First-principles data

r2SCAN meta-GGA predicts that the fluorite-type platinum dialuminide(111) surface (Al termination above Pt) has a surface energy of 1.3 J/m².